Computed values

At the DFT-r2SCAN level, CoBO₃ (Ama2) shows a calculated bandgap energy of 1.00 eV. According to r2SCAN+rVV10, the (104) facet of ZnSb₂ (P4₁2₁2) (remark: perhaps lowered by a distortion) has an E_surf of 0.58 J m-2. At the DFT-r2SCAN level, the (10-13) facet of NiCo₂Mn₃ (P-3m1) shows an E_surf of 2.50 J m-2. At the DFT-r2SCAN level, AlFe₃Ta₂Sb (R3m) shows a K_0 of 207 GPa. According to an independent-particle absorption spectrum (r2SCAN, shifted to G0W0's gap), HgSO4 (Cmcm) has a calculated absorption onset relative to the band gap of 1.39 eV, a Δn at 589 nm of 0.049 and a refractive index at a wavelength of 589 nm of 1.73. Experimentally, HgSO4 (Pmn21) has a refractive index of 1.81 (at 589 nm, middle principal value). According to DFT-HSE06, CaB₂O₄ (P6₃) has a calculated smallest direct gap of 7.83 eV. At the r2SCAN+rVV10 level, K3Cu3SeS2 (Cmcm) shows a volume of 21.9 Å3/atom. At the DFT-PBEsol level, V₄TiC (I4/mmm) shows a volume of 12.1 Å3/atom.